First-principles data

tetragonal CoPtGa₂ (P4/mmm) / r²SCAN / ε_2^inter(0.5 eV) 18 / ε_2^inter(0.75 eV) 17 / ε_2^inter(1 eV) 19 / ε_2^inter(1.25 eV) 16 / ε_2^inter(1.5 eV) 12 / ε_2^inter(2 eV) 12